DFT results

With RPBE, we obtain for bulk diffusion of Pt in fcc Ir (remark: the same calculation in r2SCAN missed its lab check) a relative energy of substitutional Pt, referenced to the most stable Pt state there of 0.00 eV and an energy of the Pt_Ir–v_Ir pair above the most favourable Pt configuration there of 1.42 eV.
Calculations on a self-supporting film (orientation (110), thickness 0.42 nm) of gold dialuminide (AuAl₂) (space group Fm3̄m, No. 225) (2-layer slab) with RPBE on rescaled r2SCAN geometries yield a DOS at EF of 0.376 states/(eV atom).
Calculations on perovskite BaTiO3 with 2 Na for Ba and 2 Ta for Ti in 8 formula units (one quasi-random cell, stress-free, space group Cm, pseudocubic axes a ≤ b ≤ c) with r2SCAN+rVV10 (remark: this method missed its lab check; the cell is polar, so this may be a frozen ferroelectric's response; its force constants are noisier than usual) yield a soft phonon frequency for polarization along a of 149 cm⁻¹, a soft TO mode frequency for E ∥ b of 149 cm⁻¹, a soft-mode frequency along the c axis of 94 cm⁻¹, a soft-mode fraction of the ionic dielectric constant along a of 0.14, a soft-mode dielectric strength normalised to the sum over all polar phonons (E ∥ b) of 0.14 and a soft-mode share of the c-axis lattice permittivity of 0.20.
Calculations on gaseous Co2(C8H17N2)4 (C8H17N2 has SMILES CC[N-]C(C)=NC(C)(C)C) (from the P21/c crystal, 4 f.u. per primitive cell) with r2SCAN on an unrelaxed geometry taken from a crystal yield an energy of the broken-symmetry S = 0 state relative to the S = 3 state of 0.0 kJ/mol, an energy of S = 2 above S = 3 of 83 kJ mol⁻¹, an energy of the broken-symmetry S = 1 state relative to the S = 3 state of 86.0 kJ/mol, an energy of S = 4 above S = 3 of 313 kJ mol⁻¹, an energy of S = 0 above S = 3 of 411 kJ mol⁻¹ and an energy of S = 5 above S = 3 of 649 kJ mol⁻¹.
With rev-vdW-DF2, we obtain for the reaction Ti(CH3)Cp2* → TiCp2* + CH3* on Si/Ti-terminated C54-TiSi2(131) (axes a < b < c) a Ti-C separation at the saddle point for the dissociating bond of 3.41 angstrom, a ν‡ (magnitude of the imaginary frequency, fixed slab) of 145 cm⁻¹, a net charge on the adsorbate at the saddle point (Bader partitioning) of -0.29 e and a ZPE correction to Ea,fwd of -0.04 eV.
With r2SCAN ΔSCF on r2SCAN+rVV10 geometries, we obtain for a C atom (in C4H13AlN; bonded to 3 H and N; one of 2 alike) of the adsorbed product of the step O-H* + AlH3(NEtMe2) → O-AlH2(NEtMe2)* + H2 on hydroxylated alpha-phase Al₂O₃ (0001) with 15.3 × 10¹⁴ bridging OH groups per cm² (coverage 0.73 × 10¹⁴ cm⁻²) (remark: not checked against measurements; the product may have lower forms) a core-level C 1s binding-energy shift (relative to C bonded to 3 H and N in gaseous AlH3(NEtMe2)) of -1.81 eV, an initial-state part of the C 1s shift (relative to C bonded to 3 H and N in gaseous AlH3(NEtMe2)) of -0.94 eV and a final-state (screening) part of the C 1s shift (relative to C bonded to 3 H and N in gaseous AlH3(NEtMe2)) of -0.87 eV.
Calculations on the reaction [Ti(C₂O₄)(OH)₂(H₂O)₂] + C₂H₂O₄ ⇌ [Ti(C₂O₄)₂(H₂O)₃] + H₂O in aqueous solution (ligand, in any protonation state: oxalate) with ωB97M-V/SMD//B3LYP-D4 with 12 explicit outer waters (remark: not checked against measurements, and ωB97M-V/SMD's mean absolute error on binding constants is 2.5 log units) yield a log K at 25 °C of 1.8 and a ΔG° of reaction at 25 °C of -10.5 kJ mol⁻¹.
Calculations on Lu₂Ni₂In (space group Cmmm, No. 65) (a < b setting) with r2SCAN+SOC + Boltzmann transport (remark: the same calculation in r2SCAN missed its lab check) yield an electrical resistivity due to phonon scattering at 373 K, current along a of 13.8 μΩ-cm, a ρph along the b axis at 373 K of 45.6 μΩ-cm, an electrical resistivity due to phonon scattering at 373 K, current along c of 16.6 μΩ-cm and a directionally averaged electron-phonon resistivity at 373 K of 19.4 μΩ-cm.
With PBEsol, we obtain for rock salt GaN with Cr on 25% of the cation sites (stress-free, one quasi-random Ga36Cr12N48 cell) (remark: not checked against measurements; an electronic state is unsure) a lattice constant a of 4.204 angstrom.
With DD-r2SCAN, we obtain for nitrogen incorporated on the oxygen sublattice adjacent to hafnium incorporated on the silicon sublattice in quartz (silicon(IV) oxide) (space group P3₂21, No. 154) (most stable geometry for each charge state) (remark: depends on the cell's size; its two charges lie on unlike sites or axes; not checked against measurements) a pressure coefficient of the (+2/+1) transition level relative to the valence band maximum of 101 meV/GPa and a pressure coefficient of the energy separation from the (+2/+1) level up to the CBM of 28 meV/GPa.
With rev-vdW-DF2, we obtain for the loss of one I atom from adsorbed SiI₃CH₃ to the Si/Ti-terminated Ti₅Si₃(0001) surface, leaving SiI₂CH₃* and I* (remark: not checked against measurements; the program warned about an electronic state) a reaction energy for separately adsorbed reactants and products of -3.39 eV.
With HSE06, we obtain for an extra nitrogen atom in an interstitial position near the (001) Si/SiO₂ boundary (atomistic model 2) (1.3 Å deep on the Si side of interface 1, 3 Si bonds for q = +1, 3 Si bonds for q = -1, EF = E_VBM(Si), μ from N₂ molecules) (remark: one site in one model; not checked against measurements) an E^f (q = +1) of -0.82 eV.
With PBE0-D3(BJ)//ωB97X-D3(BJ), we obtain for the gas-phase dissociation Co(tBu-dad)2 → Co(tBu-dad) + tBu-dad (tBu-dad: 1,4-di-tert-butyl-1,4-diazabutadiene) (remark: not checked against measurements; a ground state's spin is unsure) a ΔE_diss(0 K) of 3.49 eV.
Calculations on a free-standing (201) slab of antipolar orthorhombic (Pbca) HfO₂ with 8 cation layers (indexed with a = 10.0 Å, b = 5.2 Å, c = 5.0 Å, coverage of 6 H₂O per 74 Å² on each surface) with one-shot HSE06 on r2SCAN+rVV10 orbitals and geometries (remark: not checked against measurements) yield a ΔE vs. bulk m-phase (P21/c) and free H₂O at 0 K of 43.4 meV per cation and a parent-crystal ΔE vs. bulk monoclinic (P21/c) of 56.9 meV per cation.
With r2SCAN on r2SCAN+rVV10 geometries, we obtain for a C atom (bonded to 3 H and C; C-C 1.54 Å; one of 3 alike) of intact adsorbed W(NtBu)2(NMe2)2 on clean (0001) surface of β-Si₃N₄ (coverage 0.67 × 10¹⁴ cm⁻²) (remark: the surface is metastable, as it has a lower form; partly dissociated, with a bond stretched by over 18%) a net Bader charge of the carbon atom in the ground state of 0.01 e, a C Bader charge (core-hole state, incl. hole charge) of -1.10 e, a Bader electrons gained by the adsorbate upon core-hole creation (overestimates the charge transfer) of 0.23 and a highest minus lowest initial-state C 1s core-level shift (CLS) among like atoms of 0.09 eV.
With PBE0-D3(BJ)//ωB97X-D3(BJ), we obtain for the gas-phase protolysis Mo(N(CH3)2)4 + (CH3)2NNH2 → Mo(CH3N(CH3)NH)(N(CH3)2)3 + HN(CH3)2 (remark: the same calculation in ωB97M-V missed its lab check on activation energies; part of the path wasn't followed, so the barrier may be higher) an enthalpy barrier at 298 K with respect to the free reactants on the singlet potential energy surface of 59.0 kJ mol⁻¹.
Calculations on an O atom (neighbours Ga at 1.92 Å (which has 3 O), In at 2.13 Å (6 O); H at 0.982 Å; 0.98 Å from the defect) at an O vacancy with one H 3.1 Å away (charge 0; as a hydroxyl; the missing O was bonded to 1 In and 2 Ga; the metals nearest to the vacant site are Ga at 1.5 Å, Ga at 1.5 Å, Ga at 3.0 Å, In at 3.0 Å and In at 3.4 Å) in amorphous indium-gallium oxide (1:5 In:Ga) with r2SCAN (remark: a learned potential made the glass; this form is never the stable one in HSE06) yield a local s spin magnetization inside the PAW sphere of 0.006 electrons and a p-projected spin density integrated over the atomic PAW sphere of 0.062 electrons.
Calculations on an In atom (bonded to 5 O; 3.02 Å from the defect) at an O vacancy (charge +2; the missing O was bonded to 4 In; nearest metals In at 2.1 Å, In at 2.1 Å, In at 2.6 Å, In at 3.0 Å and In at 3.5 Å) in In₂O₃ with an amorphous structure with r2SCAN (remark: such values missed their lab check, which had only other elements; a learned potential made the glass) yield a C_Q (e²qQ/h) of ¹¹⁵In of -371 MHz and an EFG asymmetry parameter η of 0.41.
With PBE0-D3(BJ)//ωB97X-D3(BJ), we obtain for the gas-phase oxidative addition W(CO)5 + H2S → WH(SH)(CO)5 (remark: the same calculation in ωB97M-V missed its lab check on transition metals' reaction enthalpies; the path may end in a higher isomer of the product) a heat of reaction ΔH at 298 K of -70.8 kJ mol⁻¹.
Calculations on an Al atom (bonded to 3 N, and to Co of the surface) of intact adsorbed Al(NMe2)3 on clean Si-Co-Si trilayer-terminated CoSi₂(111) (coverage 0.91 × 10¹⁴ cm⁻²) with r2SCAN ΔSCF on r2SCAN+rVV10 geometries (remark: not checked against measurements) yield a core-level Al 2p3/2 binding-energy shift (relative to Al bonded to 3 N in gaseous Al(NMe2)3, after adding the adsorbate-free surface's work function) of -0.17 eV, an initial-state part of the Al 2p3/2 shift (relative to Al bonded to 3 N in gaseous Al(NMe2)3, after adding the adsorbate-free surface's work function) of 2.23 eV and a final-state (screening) part of the Al 2p3/2 shift (relative to Al bonded to 3 N in gaseous Al(NMe2)3, after adding the adsorbate-free surface's work function) of -2.40 eV.
Calculations on interstitial carbon in tungsten mononitride (WN) (space group Pm3̄m, No. 221) (p(CH₄) = p(H₂) = 1 bar, assuming no compound formation) with RPBE on rescaled r2SCAN geometries (remark: not checked against measurements) yield a log10 of the carbon solubility (atoms per host atom) at 100 °C of -13.9 and a log10 of the carbon solubility (atoms per host atom) at 400 °C of -5.8.
With rev-vdW-DF2, we obtain for one Na atom adsorbed on θ-TaN(0001) with NH occupying every site of the next N layer (remark: the same calculation in r2SCAN+rVV10 missed its lab check on metal adatoms; an idealized termination) an energy of adsorption from the free atom (negative for stable adsorption) of -1.321 eV.
Calculations on an H atom (neighbours Zn at 1.67 Å (which has 3 O), Ga at 1.78 Å (4 O); nearest O at 2.37 and 2.56 Å) at an O vacancy holding one H (charge -1; as H on metal; the missing O was bonded to 2 Ga and 1 Zn; nearest metals Ga at 1.4 Å, Ga at 1.8 Å, Zn at 2.8 Å, Ga at 3.2 Å and Ga at 3.3 Å) in amorphous gallium-zinc oxide (5:1 Ga:Zn) with r2SCAN (remark: such values missed their lab check, which had only other elements; a learned potential made the glass; metals trap two of the electrons; the sign means little, as η is near 1) yield a ²H quadrupolar coupling constant (C_Q) of 0.041 MHz and an EFG asymmetry parameter η of 0.98.
Calculations on an O atom (bonded to 3 Ga; 3.06 Å from the defect) at an O vacancy holding one H (charge -1; as H on metal; the missing O was bonded to 1 In and 2 Ga; nearest metals Ga at 1.7 Å, Ga at 2.1 Å, Ga at 2.5 Å, In at 3.2 Å and In at 3.4 Å) in In-Ga-Zn oxide (amorphous, 1:2:1 metal atomic ratio) with HSE06 on r2SCAN geometries (remark: such values missed their lab check; a learned potential made the glass; metals trap two of the electrons, and in HSE06 such forms are almost never as stable as charge +1; includes a lasting rearrangement of the glass) yield a ¹⁷O NMR quadrupolar coupling parameter C_Q of 6.13 MHz.
Calculations on an adsorbed I atom on the Si-terminated TaSi₂(101̄2) surface precovered with 7.9 CH₃/nm² (surface cell area 1.53 nm²) with rev-vdW-DF2 (remark: this method missed its lab check on clean surfaces; the surface itself rearranges; an adsorbed state may be short-lived; the layer has a lower arrangement that the search missed) yield an adsorbate binding energy (negative = attractive) of -2.33 eV and a coverage-induced change in adsorption energy from the clean surface (positive if weaker) of 0.45 eV.
With r2SCAN, we obtain for an O atom (bonded to 3 In; 3.08 Å from the defect) at an O vacancy (charge 0; the missing O was bonded to 2 In and 2 Zn; nearest metals In at 1.7 Å, Zn at 1.7 Å, In at 2.4 Å, Zn at 2.7 Å and Zn at 3.1 Å) in In-Ga-Zn oxide (amorphous, 5:1:6 metal atomic ratio) (remark: not checked against measurements; a learned potential made the glass; with the core hole its sign may differ) an O 1s binding energy shift in the initial-state approximation, relative to the O mean in the pristine film of -0.28 eV and an initial-state O 1s core-level shift (CLS) from the same atom's binding energy in the pristine structure of -0.01 eV.
Calculations on an intermediate of the gas-phase ligand exchange Rh(hfac)(CO)2 + AlCl3 → RhCl(CO)2 + Al(hfac)Cl2 (singlet, with both the old and the new bonds; hfac: hexafluoroacetylacetonate) with PW6B95-D3(BJ)//ωB97X-D3(BJ) (remark: not checked against measurements) yield a relative enthalpy ΔH at 298 K (isolated reactants taken as zero) of -111.2 kJ mol⁻¹.
With r2SCAN, we obtain for a V_O–H complex near the interface of Al₂O₃ with As-terminated In₀.₅Ga₀.₅As(001) (1.8 Å into amorphous Al₂O₃ from interface 1, the upper As-terminated In₀.₅Ga₀.₅As(001) face against Al₂O₃) (remark: one site in one model; the carrier is trapped on other atoms nearby; not checked against measurements) an energy released on binding a free H atom, with the defect in charge state +1 both before and after of 3.30 eV.
With PBEsol ΔSCF on r2SCAN+rVV10 geometries, we obtain for a Cl atom (bonded to Ti; one of 3 alike) of intact adsorbed TiCl4 on bare Ge(100), with buckled dimers (p(2×2)) (coverage 0.78 per nm²) (remark: its lab check passed, but had no case like this) a Cl 2p3/2 BE (vs. E_vac of the adsorbate-free surface, one-point calibration to experiment) of 203.09 eV.
Calculations on the surface reaction AlCl₃I* → AlCl₂I* + Cl* over η2-CuAl(001) (Al/Cu termination, b < c < a setting) with r2SCAN+rVV10//rev-vdW-DF2 (remark: the same calculation in rev-vdW-DF2 missed its lab check) yield a forward activation barrier from the adsorbed reactant of 0.01 eV.
With HSE06 ΔSCF on r2SCAN+rVV10 geometries, we obtain for an F atom (bonded to Si of the surface; one of 3 alike) of reacted ClF3 (split into Cl (on Si) and 3 × F (on Si)) on NH₂/H-terminated Si(100)-(2×1) (one of each per dimer, all NH₂ on the same side of the dimer row) (coverage 0.85 × 10¹⁴ cm⁻²) (remark: not checked against measurements; other products may be lower) a F 1s core-electron binding-energy shift relative to molecular ClF₃ in the gas phase, F bound to Cl, mean over 3 atoms of -3.86 eV.
With r2SCAN, we obtain for an In atom (bonded to 5 O; 3.85 Å from the defect) at an O vacancy holding one H (charge -1; as H on metal; the missing O was bonded to 2 In and 1 Ga; nearest metals Ga at 1.9 Å, In at 2.1 Å, In at 2.3 Å, In at 3.2 Å and Ga at 3.3 Å) in amorphous indium-gallium oxide (2:1 In:Ga) (remark: such values missed their lab check, which had only other elements; a learned potential made the glass; metals trap two of the electrons, and in HSE06 such forms are almost never as stable as charge +1) a C_Q (e²qQ/h) of ¹¹⁵In of -343 MHz and an EFG asymmetry parameter η of 0.57.